First-principles data

Crystal & Space group & Case & Functional & Remark & Result \\
\hline
HP-LaPtSn & - & relaxed using the r2SCAN functional & r²SCAN + spin-orbit coupling + Boltzmann transport with a constant relaxation time & the same calculation in r2SCAN missed its lab check on Hall coefficients for a constant mean free path; the mean Hall coefficient's sign depends on the scattering that is assumed; so anisotropic that a polycrystal's value can lie far from the mean & ordinary weak-field Hall coefficient at 295 K (negative if electron-like) (field along a) -1.74 ×10⁻¹⁰ m³/C; ordinary weak-field Hall coefficient at 295 K (negative if electron-like) (field along c) -2.77 ×10⁻¹⁰ m³/C; ordinary weak-field Hall coefficient at 295 K (negative if electron-like) (averaged over directions) -2.08 ×10⁻¹⁰ m³/C \\
an adlayer of PhMe on Mo(110) & - & 1.75 nm² cell & RPBE//rev-vdW-DF2 & not checked against measurements; a forced packing, past saturation & mean adsorption energy per adsorbate (negative if bound) (2.9 per nm²) 0.18 eV \\
phosphosilicate glass with one P to eight Si (modelled as Si32P4O74) & - & reaction Si-O + HCl → Si-Cl + H-O of one molecule with one Si-O bond, at one 1.61 Å bond picked as typical, with the attacked Si bonded to 4 O, and the leaving O to 2 Si at an angle of 158° to the bond & rev-vdW-DF2 on r²SCAN+rVV10 geometries & the same calculation in r2SCAN+rVV10 missed its lab check on reaction energies; the glass is a bond-switching model & reaction energy (from the free gas and the empty glass, negative if favourable) 0.57 eV \\
extra ruthenium atom in CH$_{2}$-bridged organosilicate glass (SiCOH) with a CH$_{2}$ bridge fraction of 0.25 & - & 0 charge state, average over supercells & DFT-r2SCAN & the glass is a bond-switching model & Bader charge of Ru (at the start of migration) 0.06 e; net spin moment (at the start of migration) 1.3 μB; distance from Ru to its nearest atom (at the start of migration) 1.82 Å; strain energy of the glass (at the start of migration) 5.51 eV \\
HF-induced Si–C bond rupture in Si(CH$_{2}$SiH$_{3}$)$_{2}$F-CH$_{2}$SiH$_{3}$ (a molecular model of SiC or SiCO) in aqueous media & - & associative attack at 1 molar etchant, with 3 more water molecules included explicitly & ωB97M-V/SMD//B3LYP-D4 & this method missed its lab check; the change with temperature is unreliable & Gibbs energy barrier at 80 °C (largest rise from the reactants or any minimum reached first) 174.4 kJ/mol; log10 of the Eyring rate per bond in s⁻¹ (80 °C, 1 mol/L of etchant) -12.9 \\
gas-phase dissociative ionization e⁻ + AlH2Et → AlH2 + C2H5⁺ + 2 e⁻ & - & - & r²SCAN-D4//ωB97X-D3(BJ) & not checked against measurements & thermochemical threshold energy at 0 K 11.22 eV \\
gas-phase reaction Al(SiMe3)Cl2 → AlCl2 + SiMe3 & - & - & CCSD(T)//PBE0-D3(BJ) & not checked against measurements & bond dissociation enthalpy at 298 K 301.0 kJ/mol \\
amorphous InGaZnO4 with 6.9 OH per nm² & - & reaction O-SiHCl2* + H2O → O-SiHCl(OH)* + HCl (co-reactant's ligand exchange; following O-H* + SiHCl3 → O-SiHCl2* + HCl; the grafted Si is bonded to one O of the surface), 1.16 nm² cell & RPBE//r²SCAN+rVV10 & not checked against measurements; one patch of a glass that a learned potential made & adsorption energy before reaction (negative if bound) -0.29 eV; reaction energy (from the separated reactants to the separated products) -0.06 eV; reaction energy (from the separated reactants to the separated products, at the best site found) -0.30 eV; reaction energy (from the separated reactants to the adsorbed products, before desorption) -0.01 eV; desorption energy of the gaseous product -0.05 eV \\
gaseous Te(SiH3)Cl & - & name: chloro(silyl)tellurium & ωB97X-D3(BJ) & - & zero-point energy 0.724 eV; lowest harmonic wavenumber 94 cm-1; highest harmonic wavenumber 2281 cm-1 \\
gas-phase dissociative electron attachment e⁻ + InHMeCl → InHMe + Cl⁻ & - & - & PBE0-D3(BJ)//ωB97X-D3(BJ) & not checked against measurements & thermochemical threshold energy at 0 K 0.70 eV \\
zincblende SiC & - & Cu$_{C}$, charge state +3, off-site Cu (interstitial–vacancy-like), free-carrier scattering neglected, defect concentration 1×10²⁰ cm⁻³ & r²SCAN + T-matrix and Boltzmann transport & this method missed its lab check on dopants that give free carriers & mean phonon-defect scattering rate from the mass change alone (2 THz) 0.25 ns⁻¹; mean phonon-defect scattering rate from the mass change alone (3 THz) 1.6 ns⁻¹; mean phonon-defect scattering rate from the mass change alone (4 THz) 7.1 ns⁻¹; mean phonon-defect scattering rate from the mass change alone (6 THz) 110 ns⁻¹; mean phonon-defect scattering rate from the mass change alone (8 THz) 130 ns⁻¹; mean phonon-defect scattering rate from the mass change alone (12 THz) 53 ns⁻¹ \\
As substitution for Si at the (011) TB of C54 TiSi$_{2}$ & - & boundary solute density of one atom per 1.13 nm², a, b and c assigned from shortest to longest axis & DFT-r2SCAN & not checked against measurements & segregation energy from a substitutional site in bulk TiSi2 (negative if bound) (most stable site) -0.01 eV \\
vapor-phase AlH(SiH$_{3}$) splitting into neutral AlH and SiH$_{3}$ fragments & - & - & B2GP-PLYP-D3(BJ)//ωB97X-D3(BJ) & not checked against measurements & bond dissociation energy at 0 K 1.55 eV \\
monoclinic ordered Hf$_{0.5}$Zr$_{0.5}$O$_{2}$ & Pc, monoclinic & Y$_{Hf}$, net magnetization 2 μB (q = +1), 1 μB (q = 0), metastable geometry for q = 0 & HISS & the same atoms are lower as another defect; the carrier changes its orbital on the way; the host also self-traps holes; such barriers missed their lab check, and real ones can be far lower & Marcus capture barrier (hole capture at charge 0) 0.03 eV \\
amorphous In-Ga-Zn-O (In:Ga:Zn = 4:2:3) & - & O atom (bonded to 2 In and 1 Zn; 3.42 Å from the defect) at interstitial H (charge -1; as H on metal; nearest metals In at 1.8 Å, In at 2.2 Å, Zn at 2.4 Å, In at 2.5 Å and In at 3.1 Å) & HSE06 on r²SCAN geometries & such values missed their lab check; a learned potential made the glass; usually not the lowest form at this charge & quadrupole coupling C_Q of ¹⁷O 5.21 MHz \\
hydrogenated amorphous silicon nitride (SiN:H) with 20% H (modelled as Si44N62H26) & - & one H2 molecule, at one cell's lowest site, centred 2.02 Å from the nearest atom of the undisturbed glass, closest contact H to H 2.01 Å, at rest & r²SCAN+rVV10 & the glass is a bond-switching model & Bader charge of the molecule -0.02 e; bond length in the molecule 0.750 Å; largest displacement of an atom of the glass 0.14 Å; strain energy of the glass 0.01 eV \\
first transition state in the aqueous cleavage of the Si-H bond of SiH2(SiH3)-H (a cluster model of silicon) by OH⁻ & - & 3 further explicit waters, etchant at 1 mol/L, associative path; at this point: Si-O forms & B3LYP-D4/C-PCM & - & Si-H distance (bond to the leaving group) 1.484 Å; magnitude of the imaginary frequency 105 cm-1; Si-O distance (forming bond) 2.349 Å; angle between the forming bond and the bond to the leaving group 78 degrees \\
CH$_{3}$C(O)CHCCH$_{2}$* dissociation to CH$_{3}$C(CH)O* + CH$_{2}$C* on NiSi$_{2}$(111)-Si & - & - & RPBE//rev-vdW-DF2 & not checked against measurements & reaction energy (each species adsorbed separately) 0.47 eV \\
Si(100)-(2×1):Cl with one Cl per dimer atom & - & inhibitor layer of aniline (bound by aniline + Cl* → C6H6N* + HCl), 1.18 nm² surface unit cell & r²SCAN+rVV10 & this method missed its lab check on layers' densities and losses; this layer may not form & reaction energy per added molecule (from 0 to 0.8 per nm²) 0.35 eV; reaction energy per added molecule (from 0.8 to 1.7 per nm²) 0.20 eV; reaction energy per added molecule (from 1.7 to 2.5 per nm²) 0.15 eV; reaction energy per added molecule (from 2.5 to 3.4 per nm²) -0.01 eV; reaction energy per added molecule (from 3.4 to 4.2 per nm²) 1.10 eV \\
SiH$_{2}$N(CH$_{3}$)$_{2}$(a) → SiHN(CH$_{3}$)$_{2}$(a) + H(a) on the Si-terminated (112) face of the tetragonal polymorph of WSi$_{2}$ & - & - & harmonic transition-state theory on r²SCAN+rVV10//rev-vdW-DF2 & the same calculation in rev-vdW-DF2 missed its lab check on barriers & log10 of the forward rate constant in s⁻¹ (200 °C) 8.4; log10 of the forward rate constant in s⁻¹ (300 °C) 9.2; log10 of the forward rate constant in s⁻¹ (400 °C) 9.8 \\
atomic O adsorbed on α-cristobalite SiO2(101) with 4.9 Cl per nm² & - & θ = 0.61 nm⁻² & r²SCAN+rVV10 & at best metastable, as a reacted form is lower in r2SCAN+rVV10; a bond of the surface opens & net Bader charge on the adsorbate -0.86 e; vacuum level shift on adsorption 0.02 eV; magnitude of the adsorbate's Hirshfeld spin moment 0.00 μB \\
splitting of Al(CH$_{2}$CHCH$_{2}$)Cl* into AlCl* + CH$_{2}$CHCH$_{2}$* on the mixed aluminum/rhodium-terminated RhAl(110) surface & - & - & harmonic transition-state theory on RPBE//rev-vdW-DF2 & - & log10 of the forward rate constant in s⁻¹ (200 °C) 8.3; log10 of the forward rate constant in s⁻¹ (300 °C) 8.9; log10 of the forward rate constant in s⁻¹ (400 °C) 9.4; log10 of the backward rate constant in s⁻¹ (300 °C, per site at unit coverages) 6.5 \\
a-Ga-Zn-O (cation ratio Ga:Zn = 5:1) & - & O atom (bonded to 3 Ga; to 4 Ga without the defect; 3.97 Å from the defect) at interstitial H (charge +1; as a hydroxyl; nearest metals Ga at 2.3 Å, Ga at 2.4 Å, Zn at 2.4 Å, Ga at 2.7 Å and Ga at 2.8 Å) & DFT-r2SCAN & such values missed their lab check; a learned potential made the glass & quadrupole coupling C_Q of ¹⁷O 2.91 MHz; field-gradient asymmetry η 0.69 \\
Pt_4 on NH-terminated TiN(111), NH filling every site of the next N layer & - & lowest-lying isomer found, unreacted with the support & DFT-PBEsol & the same calculation in r2SCAN+rVV10 missed its lab check; rests on an intact structure that is metastable against reacting with the surface; an idealized termination & binding energy per atom against isolated adatoms (positive if bound) 1.45 eV; energy to detach one atom as an isolated adatom 2.39 eV; energy per atom relative to the bulk metal 2.31 eV; energy to split into adsorbed clusters of 2 and 2 atoms 3.16 eV \\